Computed values

rev-vdW-DF2//r²SCAN+rVV10 predicts that the reaction Mo(C6H6)2 → C12H11Mo* + H* (by C-H scission, on the surface's metal atoms) at a full inhibitor layer of aniline (bound by aniline → C6H6N* + ½ H2; 4.5 per nm²) on bare TiN(100) slab (1.78 nm² cell) (remark: not checked against measurements; a spectator ligand has slipped on or left its metal; a structure isn't fully relaxed) has a ΔE‡ relative to the separated reactants of 3.85 eV and an inhibitor-induced shift in transition-state energy (inhibited minus uninhibited surface, each at its best site) of 3.37 eV.
r²SCAN+rVV10 gives the reaction O-H* + HfI4 → O-HfI3* + HI at a full inhibitor layer of butylphosphonic acid (bound by BuPO3H2 + OH* → PC4H10O3* + H2O; 3.4 per nm²) on OH-terminated amorphous SiO2 (4.1 OH nm⁻²) (1.45 nm² cell) (remark: not checked against measurements; an unconfirmed saddle; one patch of a glass that a learned potential made; the slab has a lower form) a ΔE‡ relative to the separated reactants of 1.10 eV, an activation energy Ea referenced to the adsorbed state of 2.77 eV and an inhibitor-induced shift in transition-state energy (inhibited minus uninhibited surface, each at its best site) of 1.91 eV.
optB88-vdW//r²SCAN+rVV10 gives the reaction Hf(MeCp)2Me(OMe) → Hf(MeCp)2(OMe)* + Me* (Hf(MeCp)2Me(OMe) = methoxo(methyl)bis(methylcyclopentadienyl)hafnium) at a full inhibitor layer of acetic acid (bound by AcOH → C2H3O2* + ½ H2; 7.6 per nm²) on bare Ru(0001) (1.57 nm² cell) (remark: not checked against measurements; a surface atom is drawn up, over an unknown barrier; from a constrained structure, not a true saddle) a ΔE‡ relative to the separated reactants of 4.39 eV, an activation energy Ea referenced to the adsorbed state of 5.18 eV and an inhibitor-induced shift in transition-state energy (inhibited minus uninhibited surface, each at its best site) of 5.69 eV.
r²SCAN+rVV10 predicts that the reaction Hf(OtBu)4 → C16H35HfO4* + H* (by C-H scission; Hf(OtBu)4 = tetrakis(tert-butoxo)hafnium) at a full inhibitor layer of (dimethylamino)trimethylsilane (bound by SiMe3(NMe2) → SiC5H14N* + ½ H2; 2.0 per nm²) on W (110), bare (1.48 nm² cell) (remark: not checked against measurements) has a ΔE‡ relative to the separated reactants of 0.98 eV, an activation energy Ea referenced to the adsorbed state of 1.76 eV, an inhibitor-induced shift in transition-state energy (inhibited minus uninhibited surface, each at its best site) of 3.89 eV and a reaction energy from the separated reactants to the adsorbed products of -0.35 eV.
optB88-vdW//r²SCAN+rVV10 predicts that the reaction O-H* + HfCl4 → O-HfCl3* + HCl at a full inhibitor layer of hexanethiol (bound by HexSH + OH* → C6H13S* + H2O; 4.2 per nm²), less one molecule per cell, on OH-terminated amorphous HfO2 (6.7 OH nm⁻²) (1.19 nm² cell) (remark: not checked against measurements; a higher saddle may lie on the way; an unconfirmed saddle; one patch of a glass that a learned potential made) has a ΔE‡ relative to the separated reactants of -1.19 eV, an activation energy Ea referenced to the adsorbed state of 0.62 eV and an inhibitor-induced shift in transition-state energy (inhibited minus uninhibited surface, each at its best site) of 0.30 eV.
rev-vdW-DF2//r²SCAN+rVV10 predicts that the reaction Hf(NMe2)4 → Hf(NMe2)3* + NMe2* (Hf(NMe2)4 = tetrakis(dimethylamido)hafnium) on OH-terminated amorphous InGaZnO4 (6.9 OH nm⁻²) (1.16 nm² cell) (remark: r2SCAN+rVV10 missed its lab check on barriers; crowded by its periodic images; one patch of a glass that a learned potential made; the saddle may be that of another motion; the slab has a lower form) has a ΔE‡ relative to the separated reactants of -1.49 eV.
rev-vdW-DF2//r²SCAN+rVV10 predicts that the reaction N-H* + HfCp(OMe)3 → N-Hf(C5H5)(OMe)2* + MeOH (HfCp(OMe)3 = (cyclopentadienyl)trimethoxohafnium) at a full inhibitor layer of acetic acid (bound by AcOH + NH2* → C2H3O2* + NH3; 4.3 per nm²), less one molecule per cell, on non-crystalline Si3N4 with 4.3 surface NH2 and 4.3 surface NH per square nanometer (1.16 nm² cell) (remark: not checked against measurements; its edge-sharing tetrahedra may be unusually reactive; one patch of a glass that a learned potential made; the slab has a lower form) has a ΔE‡ relative to the separated reactants of 0.23 eV, an activation energy Ea referenced to the adsorbed state of 1.09 eV, an inhibitor-induced shift in transition-state energy (inhibited minus uninhibited surface, each at its best site) of 0.61 eV, a reaction energy from the separated reactants to the adsorbed products of 0.15 eV and a reaction energy from the separated reactants to the separated products of 0.10 eV.
r²SCAN+rVV10 gives the reaction O-H* + AlMe2(OiPr) → O-AlMe(OiPr)* + CH4 (AlMe2(OiPr) = isopropoxodimethylaluminium) at a full inhibitor layer of acetylacetone (enol) (bound by Hacac + OH* → C5H7O2* + H2O; 3.6 per nm²) on OH-terminated amorphous Al2O3 (7.2 OH nm⁻²) (1.11 nm² cell) (remark: not checked against measurements; one patch of a glass that a learned potential made; the slab has a lower form) a ΔE‡ relative to the separated reactants of -0.01 eV, an activation energy Ea referenced to the adsorbed state of 1.62 eV, an inhibitor-induced shift in transition-state energy (inhibited minus uninhibited surface, each at its best site) of 1.89 eV, a reaction energy from the separated reactants to the adsorbed products of -1.90 eV and a reaction energy from the separated reactants to the separated products of -1.86 eV.
r²SCAN+rVV10 predicts that the reaction Hf(NMe2)4 → Hf(NMe2)3* + NMe2* (Hf(NMe2)4 = tetrakis(dimethylamido)hafnium) at a full inhibitor layer of acetylacetone (enol) (bound by Hacac → C5H7O2* + ½ H2; 3.3 per nm²), less one molecule per cell, on Mo (110), bare (1.54 nm² cell) (remark: not checked against measurements; an unconfirmed saddle) has a ΔE‡ relative to the separated reactants of 0.36 eV, an activation energy Ea referenced to the adsorbed state of 1.19 eV and an inhibitor-induced shift in transition-state energy (inhibited minus uninhibited surface, each at its best site) of 3.56 eV.